Simulation summary

## Sr₂SnS₃ (space group Immm, orthorhombic), free holes
HSE06 + spin-orbit coupling results
peak thermoelectric power factor per relaxation time at 300 K: 43 ×10¹⁰ W/(m K² s)
peak thermoelectric power factor per relaxation time at 600 K: 75 ×10¹⁰ W/(m K² s)
peak thermoelectric power factor per relaxation time at 900 K: 90 ×10¹⁰ W/(m K² s)